At the r²SCAN level, Ge6NiY2 (Cmmm) shows a reflectance trough wavelength of 410 nm and a dip reflectance of 49 %.
At the r2SCAN+rVV10 level, C8H16N2O6S (C2/c) shows a hole effective mass along c of 5.3 m_0, an effective hole mass parallel to b of 10 m_0 and a mh* normal to the bc plane of 14 m_0.